Simulation summary

r2SCAN run on HfO2 (P21/c, #14), baddeleyite cell with a < b < c and monoclinic angle 100°, compressed in the [001] direction, free to deform laterally and in shear (remark: the structure may change to another form before the highest stress; past the first instability in r2SCAN) finished: d(Hf–O) of the most stretched bond at compressive strain εc = 26% = 2.235 Å, d(Hf–O) of the most stretched bond at compressive strain εc = 27% = 2.254 Å, d(Hf–O) of the most stretched bond at compressive strain εc = 28% = 2.271 Å, d(Hf–O) of the most stretched bond at compressive strain εc = 30% = 2.303 Å